Computed values

PW6B95-D3(BJ)//ωB97X-D3(BJ) predicts that the gas-phase protolysis Cu(acac)2 + H2O2 → Cu(acac)(OOH) + Hacac (Hacac: acetylacetone (enol), acac: acetylacetonate) (remark: the same calculation in ωB97M-V missed its lab check on transition metals' reaction enthalpies) has an enthalpy of reaction at 298 K of 75.1 kJ/mol.
PBE0-D3(BJ)//ωB97X-D3(BJ) predicts that BCl(CH3)2 + Al(CH3)3 → B(CH3)3 + Al(CH3)2Cl (gas-phase ligand exchange) (remark: not checked against measurements) has an enthalpy of reaction at 298 K of -75.5 kJ/mol.
ωB97M-V//ωB97X-D3(BJ) predicts that TiHI3 + BH3 → TiH2I2 + BH2I (gas-phase ligand exchange) (remark: not checked against measurements) has an enthalpy of reaction at 298 K of 106.3 kJ/mol, a Gibbs free energy change for the reaction at 100 °C and 1 bar of 95.8 kJ/mol, a Gibbs free energy change for the reaction at 200 °C and 1 bar of 92.2 kJ/mol, a Gibbs free energy change for the reaction at 300 °C and 1 bar of 88.4 kJ/mol and a Gibbs free energy change for the reaction at 400 °C and 1 bar of 84.4 kJ/mol.
ωB97M-V//ωB97X-D3(BJ) predicts that the gas-phase ligand exchange Ir(hfac)(CO)2 + BH3 → IrH(CO)2 + BH2OC(CF3)(CHC(CF3)(O)) (hfac: hexafluoroacetylacetonate) (remark: not checked against measurements) has an enthalpy of reaction at 298 K of 32.2 kJ/mol, a Gibbs free energy change for the reaction at 100 °C and 1 bar of 14.1 kJ/mol, a Gibbs free energy change for the reaction at 200 °C and 1 bar of 8.6 kJ/mol, a Gibbs free energy change for the reaction at 300 °C and 1 bar of 3.0 kJ/mol and a Gibbs free energy change for the reaction at 400 °C and 1 bar of -2.7 kJ/mol.